GaAlP2S8 [P222] was studied in r2SCAN+rVV10, where its mean Bader basin volume (Ga) equals 12.5 Å³, its mean Bader basin volume (Al) equals 5.2 Å³, its mean Bader basin volume (P) equals 10.7 Å³ and its mean Bader basin volume (S) equals 32.9 Å³.

Within DFT-r2SCAN, Mo2CoIr5 [Amm2] is found to have a mean Bader basin volume (Mo) of 11.8 Å³, a mean Bader basin volume (Co) of 10.2 Å³ and a mean Bader basin volume (Ir) of 15.7 Å³.

K2NiSe2 [Immm] was studied in r2SCAN+rVV10, where its mean Bader basin volume (K) equals 21.0 Å³, its mean Bader basin volume (Ni) equals 16.5 Å³ and its mean Bader basin volume (Se) equals 33.4 Å³.

Within DFT-r2SCAN, Ti2NbZn6 [P6/mmm] is found to have a mean Bader basin volume (Ti) of 11.9 Å³, a mean Bader basin volume (Nb) of 15.9 Å³ and a mean Bader basin volume (Zn) of 16.0 Å³.

Within DFT-r2SCAN, MgRhGe [I4/mmm] is found to have a mean Bader basin volume (Mg) of 6.2 Å³, a mean Bader basin volume (Rh) of 19.6 Å³ and a mean Bader basin volume (Ge) of 25.1 Å³.

CaPt2SnSb [P21/m] was studied in DFT-r2SCAN, where its mean Bader basin volume (Ca) equals 14.8 Å³, its mean Bader basin volume (Pt) equals 26.4 Å³, its mean Bader basin volume (Sn) equals 21.4 Å³ and its mean Bader basin volume (Sb) equals 22.9 Å³.

Within DFT-r2SCAN, BaPtIn3 [P4/nmm] is found to have a mean Bader basin volume (Ba) of 27.7 Å³, a mean Bader basin volume (Pt) of 29.7 Å³ and a mean Bader basin volume (In) of 25.8 Å³.

Within DFT-r2SCAN, SrCa2LaCu [P4/mmm] is found to have a mean Bader basin volume (Sr) of 36.8 Å³, a mean Bader basin volume (Ca) of 21.8 Å³, a mean Bader basin volume (La) of 57.8 Å³ and a mean Bader basin volume (Cu) of 55.2 Å³.

EuMg(CO3)2 [R-3] was studied in DFT-r2SCAN, where its mean Bader basin volume (Eu) equals 18.5 Å³, its mean Bader basin volume (Mg) equals 4.6 Å³, its mean Bader basin volume (C) equals 3.2 Å³ and its mean Bader basin volume (O) equals 14.1 Å³.

Cs2TaCl4F2 [C2/m] was studied in r2SCAN+rVV10, where its mean Bader basin volume (Cs) equals 36.4 Å³, its mean Bader basin volume (Ta) equals 11.6 Å³, its mean Bader basin volume (Cl) equals 32.2 Å³ and its mean Bader basin volume (F) equals 17.8 Å³.

Within DFT-r2SCAN, Ca2Cu2In [C2/c] is found to have a mean Bader basin volume (Ca) of 15.1 Å³, a mean Bader basin volume (Cu) of 23.8 Å³ and a mean Bader basin volume (In) of 33.5 Å³.

Within DFT-r2SCAN, TiFeRhPt [I-4m2] is found to have a mean Bader basin volume (Ti) of 9.0 Å³, a mean Bader basin volume (Fe) of 11.2 Å³, a mean Bader basin volume (Rh) of 16.9 Å³ and a mean Bader basin volume (Pt) of 19.6 Å³.